Computed values

LiMnFeIrPt2 (space group P4/mmm) by r2SCAN => formation energy -0.33 eV/atom